Calculated properties

According to PBEsol, the (100) surface of Y2Au2Bi (P4/mbm) (7.9 Å film) has a surface energy σ of 1.2 J/m². According to rMS-RPBEl, a (10-11) slab of Rh-Pt compound RhPt (R-3m) (9.4 Å film) (remark: doubtful: it includes the strain energy of another functional's geometry) has a surface energy σ of 2.2 J/m². At the r2SCAN+rVV10 level, a (10-10) slab of Au-Ni-Bi compound AuNiBi2 (P-3m1) (7.5 Å film) shows a surface energy σ of 0.7 J/m². At the HISS level, a (001) slab of HfB (hafnium monoboride) (Cmcm) (8.0 Å film) (remark: doubtful: it includes the strain energy of another functional's geometry) shows a surface energy σ of 3.0 J/m². According to HISS, a (11-20) slab of Ta3HfC2As2 (P3m1) (8.3 Å film) (remark: doubtful: it includes the strain energy of another functional's geometry) has a surface energy σ of 2.6 J/m². According to PBEsol, the (010) surface of MgCu2SiSe3Te (Cm) (16.3 Å film) has a surface energy σ of 0.5 J/m². According to optB88-vdW, a (001) slab of zirconium titanium vanadium nitride (ZrTi2V2N5) (I4/mmm) (10.6 Å film) (remark: doubtful: it includes the strain energy of another functional's geometry) has a surface energy σ of 1.5 J/m². According to r2SCAN-L, the (001) surface of LuAlO3 (Pnma) (5.1 Å film) (remark: doubtful: it includes the strain energy of another functional's geometry) has a surface energy σ of 1.6 J/m². At the r²SCAN level, a (100) slab of PtZr2Si2Ge (Pmn21) (8.1 Å film) shows a surface energy σ of 1.6 J/m². At the PET-OMAD-S (machine-learned potential) level, the (110) surface of BaSrPdAg (F-43m) (13.5 Å film) shows a surface energy σ of 0.4 J/m². According to mBEEF, a (10-10) slab of hafnium aluminum boride (Hf2AlB6) (P6/mmm) (9.2 Å film) (remark: doubtful: it includes the strain energy of another functional's geometry) has a surface energy σ of 3.3 J/m². According to LDA, the (110) surface of Ag2PdO2 (C2/m) (8.5 Å film) (remark: doubtful: it includes the strain energy of another functional's geometry) has a surface energy σ of 1.7 J/m². According to r²SCAN, the (100) surface of AcZnPO (P4/nmm) (18.3 Å film) has a surface energy σ of 0.9 J/m². At the r²SCAN level, a (010) slab of yttrium scandium indium nitride (YScIn2N4) (P21/m) (6.6 Å film) shows a surface energy σ of 2.0 J/m². At the PBEsol level, the (010) surface of Hg3S2Te (Cc) (13.0 Å film) shows a surface energy σ of 0.2 J/m². According to r²SCAN, a (10-10) slab of Mg-Rh-In compound MgRh3In2 (P-3m1) (3.9 Å film) has a surface energy σ of 1.9 J/m². According to HSE06, a (100) slab of W-Rh compound WRh3 (I4/mmm) (5.7 Å film) (remark: doubtful: it includes the strain energy of another functional's geometry) has a surface energy σ of 3.1 J/m². At the HSE06 level, a (100) slab of ordered Cd0.8Zn0.2S (Imm2) (4.0 Å film) shows a surface energy σ of 0.3 J/m². According to r²SCAN, the (100) surface of Mg3Y2Co2 (Cmmm) (7.4 Å film) (remark: doubtful: it includes the strain energy of another functional's geometry) has a surface energy σ of 1.2 J/m². According to r²SCAN, a (11-20) slab of CsO3Br (R3m) (16.1 Å film) has a surface energy σ of 0.2 J/m². At the HSEsol level, a (010) slab of cobalt nickel boride (CoNiB) (Fdd2) (4.6 Å film) (remark: doubtful: it includes the strain energy of another functional's geometry) shows a surface energy σ of 1.9 J/m². According to r2SCAN+D3(BJ)+SOC, a (010) slab of silver aluminum fluoride (Ag2AlF5) (Immm) (14.0 Å film) (remark: doubtful: it includes the strain energy of another functional's geometry) has a surface energy σ of 0.7 J/m². According to PBEsol, the (010) surface of AgSbS2 (Pnma) (9.6 Å film) has a surface energy σ of 0.3 J/m². At the r²SCAN level, the (100) surface of CaHfS3 (Pnma) (13.9 Å film) shows a surface energy σ of 0.7 J/m².